Computed values

rhombohedral Ca3Lu4O9 (#146) by hybrid DFT (HSE06) → computed widest band gap in the vicinity of the Fermi level 5.379 eV, computed electronic gap between occupied and empty levels 5.379 eV
Sr2PdCuAs2 (P-6m2) by DFT (LDA) (remark: doubtful: it includes the strain energy of another functional's geometry) → E_f -0.91 eV per atom
red lead (Pb3O4) by DFT (LDA) (remark: doubtful: it includes the strain energy of another functional's geometry) → E_f -1.35 eV per atom; vs lab value: formation enthalpy = -171.7 kcal/mol (red lead, 298 K)
cubic Ca2RuH6 (#225), point defect La_Ca, 1-in-8 replacement by hybrid DFT (HSE06) → computed widest band gap in the vicinity of the Fermi level 3.623 eV, computed electronic gap between occupied and empty levels 0.000 eV
trigonal Cd3HgS2Te2(11-20) slab (#156), 4.4 Å thick film by BEEF-vdW → ionization energy 5.87 eV
Zr8Bi (I4/mmm), neutral Zr vacancy (next to 1 Bi and 11 Zr), 27-atom cell, Zr-rich by DFT-PBEsol → defect formation energy 2.30 eV
trigonal W2TiSiC4 (#156), point defect N_C (next to 4 W), 1-in-16 replacement by SG4 (remark: doubtful: it includes the strain energy of another functional's geometry) → energy of substitution -1.29 eV
In3GaAl3P7 (Imm2), neutral In-on-Al antisite (site 1 of 3), 28-atom cell by hybrid DFT (HSE06) → computed widest band gap in the vicinity of the Fermi level 2.206 eV, computed electronic gap between occupied and empty levels 2.206 eV
Tl2Se5, thin film exposing the (010) face, ~12 Å thick by HISS+SOC → computed band gap Eg 0.92 eV
triclinic MgCd2Sn3O6 (#1) by r²SCAN+D3(BJ) → cell length a 5.460 Å, unit cell dimension b 5.476 Å, lattice parameter c 7.746 Å
orthorhombic Nb3VMo2Si4 (#38) by DFT (r2SCAN) → volume per atom 14.9 Å³/atom
tetragonal In4AlPAs4(100) slab (#119), 4.2 Å thick film by HISS → computed band gap Eg 2.47 eV
tetragonal Ir4RhAl5(110) slab (#123), 8.5 Å thick film by DFT (r2SCAN) → average nearest-neighbour interatomic distance 2.538 Å, height difference between the highest and lowest nuclei in the film 6.600 Å, shortest interatomic distance 2.491 Å
monoclinic Ta4V4Ga3Ge (#10) by DFT (r2SCAN) → bulk modulus 196 GPa
rhombohedral V4Mo3 (#166) by DFT-PBEsol (remark: without LO-TO splitting) → top zone-centre optical mode 288 cm-1
BaSr3Ir2O9 (P-3m1) by hybrid DFT (HSE06) → largest atomic spin magnetic moment 1.183 Bohr magnetons
Fe2Ir5Ni2, thin film exposing the (001) face, film thickness ~11 Å, plane indexed on the ordered lattice by DFT (r2SCAN) (remark: not the ground state) → near-Fermi-level density of states (DOS, window half-width ≈ 0.2 eV) 1.009 states/eV per atom, degree of spin polarisation around EF -8.66 %, largest atomic spin magnetic moment 3.247 Bohr magnetons
trigonal SnZrNb2S8 (#156), point defect V_S[0] (site 3 of 8), 48-site supercell, all Δμ = 0 relative to the elemental phases by DFT (LDA) (remark: doubtful: it includes the strain energy of another functional's geometry) → defect formation energy 3.96 eV
hexagonal SrLa2Ag6 (#191) by DFT-PBEsol → E_f -0.25 eV per atom
hexagonal TaMoRu3Pt3 (#187), point defect Ni_Ru, 1-in-9 replacement by DFT (r2SCAN) → near-Fermi-level density of states (DOS, window half-width ≈ 0.4 eV) 0.603 states/eV per atom
tetragonal YC2 (I4/mmm), Ta substituting for Y, 1 in 8 by BEEF-vdW → near-Fermi-level density of states (DOS, window half-width ≈ 0.4 eV) 0.274 states/eV per atom
tetragonal BaAg2InSe4 (#121), point defect V_Se[0], 32-atom simulation cell by DFT (r2SCAN) → mean radial displacement of the defect's first coordination shell (positive outward) 0.585 Å, max. displacement of host atoms 0.976 Å
L12 ZrPt3(111) slab, 9.2 Å thick film by optB86b-vdW (remark: doubtful: it includes the strain energy of another functional's geometry) → surface energy 2.10 J/m2
orthorhombic Rb2Zn3S4 (#72) by hybrid DFT (HSE06) → computed widest band gap in the vicinity of the Fermi level 3.849 eV, computed electronic gap between occupied and empty levels 3.849 eV